Computed values

tetragonal In4Ag2Y (P4/mmm), on the lattice of ScAg2In4
functional: HSE
electronic DOS in a window of about ±0.2 eV centered on the Fermi energy: 0.336 states/eV per atom